Cu3SbTe2S2 (Cmm2) by r²SCAN -> crystal density 5.579 g/cm3, mean distance to the closest neighbouring atom 2.392 Å, lattice parameter a 8.034 Å, cell parameter along the b axis 8.111 Å, lattice parameter c 5.770 Å, mean S–neighbor distance (4 nearest neighbors) 2.359 Å
Ag2Pd2Al3 intermetallic (Imm2) by r²SCAN -> crystal density 7.824 g/cm3, mean distance to the closest neighbouring atom 2.619 Å, lattice parameter a 3.124 Å, cell parameter along the b axis 3.443 Å, lattice parameter c 20.11 Å, mean Ag–neighbor distance (12 nearest neighbors) 2.856 Å
Rh5Al3 intermetallic (Cmmm) by r²SCAN -> crystal density 9.144 g/cm3, mean distance to the closest neighbouring atom 2.562 Å, lattice parameter a 6.378 Å, cell parameter along the b axis 8.288 Å, lattice parameter c 4.091 Å, average Rh-site bond length (first coordination sphere) 2.714 Å
titanium aluminum oxide TiAlO3 (R-3) by r²SCAN -> crystal density 4.287 g/cm3, mean distance to the closest neighbouring atom 1.886 Å, lattice parameter a 4.895 Å, lattice parameter c 13.76 Å, ⟨d⟩ from the Al site to its 6 NNs 1.916 Å
HfIr2Ga intermetallic (I4/mmm) by r²SCAN -> crystal density 16.86 g/cm3, mean distance to the closest neighbouring atom 2.746 Å, lattice parameter a 4.188 Å, lattice parameter c 7.106 Å, ⟨d⟩ from the Hf site to its 12 NNs 2.818 Å
CsKCd2SPo2 (Cm) by HSE06 -> crystal density 5.281 g/cm3, mean distance to the closest neighbouring atom 2.865 Å, lattice parameter a 14.94 Å, cell parameter along the b axis 4.719 Å, lattice parameter c 8.881 Å, lattice angle β of the conventional cell 121.8 degrees
Mg2Cs2Si2O7 (P-31m) by r²SCAN -> crystal density 4.770 g/cm3, mean distance to the closest neighbouring atom 1.941 Å, lattice parameter a 5.348 Å, lattice parameter c 6.783 Å, ⟨d⟩ from the Cs site to its 20 NNs 3.212 Å
GaAl7P3As4Sb (Pm) by HSE06 -> crystal density 3.533 g/cm3, mean distance to the closest neighbouring atom 2.416 Å, lattice parameter a 6.938 Å, cell parameter along the b axis 4.002 Å, lattice parameter c 13.29 Å, lattice angle β of the conventional cell 100.0 degrees
ε-InNi (P6/mmm) by r²SCAN -> crystal density 8.462 g/cm3, mean distance to the closest neighbouring atom 2.619 Å, lattice parameter a 5.219 Å, lattice parameter c 4.331 Å, ⟨d⟩ from the Ni site to its 10 NNs 2.621 Å; vs expt.: a = 5.25 Å (CoSn type (B35))
CaPtSn intermetallic (P4/nmm) by r²SCAN -> crystal density 8.007 g/cm3, mean distance to the closest neighbouring atom 2.856 Å, lattice parameter a 4.631 Å, lattice parameter c 6.844 Å, ⟨d⟩ from the Pt site to its 4 NNs 2.731 Å
Zr6PtCu intermetallic (Pm-3) by r²SCAN -> crystal density 8.304 g/cm3, mean distance to the closest neighbouring atom 2.790 Å, lattice parameter a 5.442 Å, ⟨d⟩ from the Cu site to its 12 NNs 3.046 Å
hafnium niobium platinum selenide HfNbPtSe6 (P3m1) by r2SCAN+rVV10 -> crystal density 7.500 g/cm3, mean distance to the closest neighbouring atom 2.594 Å, lattice parameter a 3.656 Å, lattice parameter c 17.98 Å, ⟨d⟩ from the Nb site to its 6 NNs 2.634 Å
Co2LaGeP (I4mm) by r²SCAN -> crystal density 7.333 g/cm3, mean distance to the closest neighbouring atom 2.437 Å, lattice parameter a 4.032 Å, lattice parameter c 10.04 Å, ⟨d⟩ from the La site to its 12 NNs 3.171 Å
Hf2MoAu intermetallic (P4/mmm) by r²SCAN -> crystal density 14.41 g/cm3, mean distance to the closest neighbouring atom 2.873 Å, lattice parameter a 3.388 Å, lattice parameter c 6.524 Å, ⟨d⟩ from the Hf site to its 14 NNs 3.090 Å
ordered ZrSi0.25Ge1.75 (Cm) by r²SCAN -> crystal density 6.906 g/cm3, mean distance to the closest neighbouring atom 2.667 Å, lattice parameter a 7.591 Å, cell parameter along the b axis 7.507 Å, lattice parameter c 7.839 Å, lattice angle β of the conventional cell 104.0 degrees
strontium silver phosphide SrAgP (P-6m2) by r²SCAN -> crystal density 5.307 g/cm3, mean distance to the closest neighbouring atom 2.783 Å, lattice parameter a 4.364 Å, lattice parameter c 4.296 Å, ⟨d⟩ from the Ag site to its 3 NNs 2.519 Å
ZnCs2GeCl6 (Fm-3m) by r²SCAN (remark: doubtful: the cell's symmetry or starting geometry may have kept it from a lower structure) -> crystal density 3.754 g/cm3, mean distance to the closest neighbouring atom 2.735 Å, lattice parameter a 10.29 Å, ⟨d⟩ from the Cs site to its 6 NNs 3.640 Å
bismuth selenide Bi2Se5 (Fdd2) by PBEsol -> crystal density 5.643 g/cm3, mean distance to the closest neighbouring atom 2.586 Å, lattice parameter a 15.63 Å, cell parameter along the b axis 30.32 Å, lattice parameter c 4.038 Å, ⟨d⟩ from the Bi site to its 3 NNs 2.799 Å
HfZrNbN3 (P63mc) by r²SCAN -> crystal density 9.814 g/cm3, mean distance to the closest neighbouring atom 2.229 Å, lattice parameter a 3.096 Å, lattice parameter c 16.50 Å, ⟨d⟩ from the Nb site to its 6 NNs 2.231 Å
Cd3Sn2ZnO6 (C2) by PBEsol -> crystal density 6.071 g/cm3, mean distance to the closest neighbouring atom 2.091 Å, lattice parameter a 9.629 Å, cell parameter along the b axis 6.808 Å, lattice parameter c 6.219 Å, lattice angle β of the conventional cell 99.01 degrees
L12 Co3Ti, ε_biax = +0.75% in the (001) plane by r²SCAN (remark: doubtful) -> crystal density 8.071 g/cm3, mean distance to the closest neighbouring atom 2.529 Å, shortest Ti–neighbor distance in the first coordination shell 2.529 Å, maximum first-shell Ti–neighbour separation r_max 2.555 Å, (001) out-of-plane strain -1.258 %
Li3PS3 (R3m) by HSE06 -> crystal density 1.927 g/cm3, mean distance to the closest neighbouring atom 2.265 Å, lattice parameter a 10.20 Å, lattice parameter c 4.246 Å, ⟨d⟩ from the Li site to its 14 NNs 3.217 Å
calcium scandium copper telluride CaScCuTe3 (Cmcm) by r²SCAN -> crystal density 5.486 g/cm3, mean distance to the closest neighbouring atom 2.765 Å, lattice parameter a 4.175 Å, cell parameter along the b axis 14.06 Å, lattice parameter c 10.96 Å, ⟨d⟩ from the Ca site to its 10 NNs 3.440 Å
MnGa2Al6 (P-62m) by r²SCAN -> crystal density 4.269 g/cm3, mean distance to the closest neighbouring atom 2.528 Å, lattice parameter a 7.109 Å, lattice parameter c 3.166 Å, ⟨d⟩ from the Mn site to its 9 NNs 2.478 Å
Mn2FeCoNi8 (Fmmm) by r²SCAN (remark: not the ground state) -> crystal density 8.610 g/cm3, mean distance to the closest neighbouring atom 2.480 Å, lattice parameter a 5.090 Å, cell parameter along the b axis 6.866 Å, lattice parameter c 15.32 Å, mean Co–neighbor distance (12 nearest neighbors) 2.484 Å
sodium magnesium arsenide NaMgAs (P-6m2) by HSE06 -> crystal density 2.622 g/cm3, mean distance to the closest neighbouring atom 2.833 Å, lattice parameter a 4.383 Å, lattice parameter c 4.653 Å, ⟨d⟩ from the Mg site to its 3 NNs 2.530 Å
NiGe (P213) by PBEsol -> crystal density 8.634 g/cm3, mean distance to the closest neighbouring atom 2.433 Å, lattice parameter a 4.657 Å, ⟨d⟩ from the Ni site to its 13 NNs 2.665 Å
V3W5 (Im-3m), +1.5% biaxial strain in the (110) plane by r²SCAN -> crystal density 14.78 g/cm3, mean distance to the closest neighbouring atom 2.668 Å, shortest W–neighbor distance in the first coordination shell 2.668 Å, maximum first-shell W–neighbour separation r_max 2.721 Å, (110) out-of-plane strain -1.460 %
scandium indium oxide ScIn3O6 (Pmn21) by r²SCAN -> crystal density 7.035 g/cm3, mean distance to the closest neighbouring atom 2.125 Å, lattice parameter a 3.109 Å, cell parameter along the b axis 5.674 Å, lattice parameter c 12.99 Å, mean Sc–neighbor distance (7 nearest neighbors) 2.278 Å
ordered CrSe1.5S0.5 (Cm) by rVV10 (remark: doubtful) -> crystal density 5.378 g/cm3, mean distance to the closest neighbouring atom 2.388 Å, lattice parameter a 26.09 Å, cell parameter along the b axis 3.221 Å, lattice parameter c 5.603 Å, lattice angle β of the conventional cell 101.9 degrees
Au4Ga3 intermetallic (I4/mmm) by r²SCAN -> crystal density 13.62 g/cm3, mean distance to the closest neighbouring atom 2.596 Å, lattice parameter a 3.607 Å, lattice parameter c 18.68 Å, ⟨d⟩ from the Ga site to its 10 NNs 2.832 Å
MgCa2NSb (P4/mmm) by r²SCAN -> crystal density 3.842 g/cm3, mean distance to the closest neighbouring atom 2.496 Å, lattice parameter a 4.912 Å, lattice parameter c 4.303 Å, ⟨d⟩ from the Sb site to its 12 NNs 3.334 Å